Calculations on Y2PdGa (P4/mmm) with r2SCAN+SOC yield a formation energy of -0.79 eV atom⁻¹.